Simulation summary

With r2SCAN meta-GGA, we obtain for Nb6MnAl2 in P-62m a manganese electric field gradient (V_zz) of 5.77 ×10²¹ V/m², a η of the EFG at Mn of 0.00, an abs(C_Q) for Mn of 46.0 MHz, a highest pure quadrupole resonance frequency of manganese of 13.8 MHz, an aluminum electric field gradient (V_zz) of 2.37 ×10²¹ V/m² and a η of the EFG at Al of 0.00.
With r2SCAN meta-GGA, we obtain for Fe4Pd4Pt in I4/mmm, tetragonal a colour parameter L* of 84, an a* value of -1, a b* value of 1 and a C* of 1.
Calculations on ordered PdIn0.5Ga0.5 in P2_1, monoclinic with r2SCAN meta-GGA yield a g(E_F) of 0.29 per eV per atom.
Calculations on K2AgPbF8 in P-1 with r2SCAN meta-GGA yield a nearest-neighbour bond length d(Ag–F) of 2.00 angstrom, a nearest-neighbour bond length d(Pb–F) of 2.05 angstrom and a nearest-neighbour bond length d(K–F) of 2.56 angstrom.
Calculations on AuV2O6 in Ibam, orthorhombic with r²SCAN+U shifted to the HSE06 gap yield a direct optical absorption onset E_onset at 10 μm⁻¹ of 1.72 eV and a η_max of an ideal 0.5 μm thick solar cell (direct transitions only) of 19.1 %.
With r²SCAN+rVV10, we obtain for Rb2(C6HO4Cl2)2(C6H2O4Cl2)·6H2O in P-1, triclinic an E_hull of 216 meV/atom, a cohesive energy (E_coh) of 4.73 eV per atom and a density of 2.22 g cm⁻³.
Calculations on Pb2CdS3 in Imm2 with HSE06 hybrid DFT yield a computed minimum vertical gap between the valence and conduction bands of 1.53 eV, a computed SOC-corrected band gap of 0.92 eV and a computed E_g^dir (with SOC) of 1.09 eV.
With r²SCAN+rVV10, we obtain for Tl3Sc3NpSe8 in R-3m, rhombohedral a net spin moment of 0.00 μ_B/atom.